First-principles data

With revTPSS, we obtain for AlC3Mo4 (P6_3/mmc) (+3% uniaxial strain along [11-20]) a computed band gap of 0.0 eV.